{"compound": "MoO₂F₂", "space_group": "P6₃", "method": "HSE06", "calculated electronic band gap [eV]": 4.37}
{"compound": "PtCrO₄", "space_group": "I4₁md", "method": "r²SCAN", "calculated electronic band gap [eV]": 0.00}
{"compound": "Ca₃Sc", "space_group": "P4/nmm", "method": "r²SCAN", "calculated electronic band gap [eV]": 0.00}
{"compound": "Ru₃O₄", "space_group": "Fd3̄m", "method": "r²SCAN", "calculated electronic band gap [eV]": 0.00}